Calculated properties

Ge₂NI in Pmn2₁, two-dimensional (2D) nanosheet, thickness of 2 layers; HSE06@PBE; E_vac − E_VBM: 5.4 eV